monoclinic neodymium magnesium iron oxide (NdMg₂FeO₆) in #7 / r²SCAN+U (remark: 4f moments left out) / total magnetic moment per atom 0.00 μ_B/atom
LiPbCl3 in R3c / r²SCAN+rVV10 / total magnetic moment per atom 0.00 μ_B/atom
hexagonal titanium silicide (Ti₃Si) in #194 / r²SCAN / total magnetic moment per atom 0.00 μ_B/atom
Li9V5Si2O16 in P-1 / r²SCAN+U / total magnetic moment per atom 0.00 μ_B/atom
tetragonal zinc selenate in #82 / r²SCAN / total magnetic moment per atom 0.00 μ_B/atom
monoclinic FeSbTe in #14 / r²SCAN / total magnetic moment per atom 0.00 μ_B/atom
rhombohedral Na₈Al₆Si₆O₂₅ in #146 / HSE / total magnetic moment per atom 0.00 μ_B/atom
tetragonal Fe-Pt compound Fe₂Pt in #141 / r²SCAN / total magnetic moment per atom 2.12 μ_B/atom
orthorhombic Ca₄AsBr₅ in #65 / r²SCAN / total magnetic moment per atom 0.00 μ_B/atom
cubic SiAs₄S₈ in #216 / r²SCAN+rVV10 / total magnetic moment per atom 0.00 μ_B/atom
kusachiite (copper bismuth oxide) / HSE / total magnetic moment per atom 0.00 μ_B/atom
CoHPO3·H2O in Pca21 / r²SCAN+U+rVV10 / total magnetic moment per atom 0.00 μ_B/atom
trigonal barium strontium tin oxide (Ba₃SrSn₂O₆) in #164 / r²SCAN / total magnetic moment per atom 0.00 μ_B/atom
α-LiBi / r²SCAN+rVV10 / total magnetic moment per atom 0.00 μ_B/atom
hexagonal Sc₄SiN₃ in #194 / HSE / total magnetic moment per atom 0.00 μ_B/atom
monoclinic tin sulfide (Sn₅S₆) in #12 / r²SCAN+rVV10 / total magnetic moment per atom 0.00 μ_B/atom
pavonite (AgBi₃S₅) / HSE / total magnetic moment per atom 0.00 μ_B/atom
BaGe2 in Pnma / r²SCAN+rVV10 / total magnetic moment per atom 0.00 μ_B/atom
Sr2CuSi in R3m / r²SCAN / total magnetic moment per atom 0.00 μ_B/atom
FeCu2Al4 in I4/mmm / r²SCAN / total magnetic moment per atom 0.00 μ_B/atom
orthorhombic PZT 40/60 in #25 / r²SCANh / total magnetic moment per atom 0.00 μ_B/atom
CaNi2GeSb in I4mm / r²SCAN / total magnetic moment per atom 0.00 μ_B/atom
rhombohedral iron aluminum germanide (Fe₆AlGe) in #166 / r²SCAN / total magnetic moment per atom 1.83 μ_B/atom
orthorhombic Mg₂FeO₂(BO₃) in #55 / HSE (remark: the magnetic order is undecided) / total magnetic moment per atom 0.00 μ_B/atom
calcite-type InBO3 in R-3c / r²SCAN / total magnetic moment per atom 0.00 μ_B/atom
cubic Hf-Mo-Ir compound Hf₂MoIr in #225 / r²SCAN (remark: the magnetic order is undecided) / total magnetic moment per atom 0.05 μ_B/atom
tetragonal cadmium diphosphide in #98 / r²SCAN+rVV10 / total magnetic moment per atom 0.00 μ_B/atom
tetragonal La-Au-Sn compound LaAuSn₂ in #129 / r²SCAN / total magnetic moment per atom 0.00 μ_B/atom
triclinic iron titanium oxide (Fe₄Ti₂O₉) in #1 / r²SCAN+U / total magnetic moment per atom 0.00 μ_B/atom
Cd3Zn2TeSe4 in P1 / HSE06+D3 / total magnetic moment per atom 0.00 μ_B/atom
CdZn4S5 in Imm2 / r²SCAN / total magnetic moment per atom 0.00 μ_B/atom
Fe3Al in Fm-3m / OFR2 / total magnetic moment per atom 1.52 μ_B/atom; vs experimental value: saturation moment per atom 1.3 μB